VW3N4 in Amm2
functional: HSE
remark: doubtful: it includes the strain energy of another functional's geometry
formation energy: -0.39 eV per atom

ZnPt<sub>4</sub>La in Cmmm, orthorhombic
functional: r²SCAN
formation energy: -0.91 eV per atom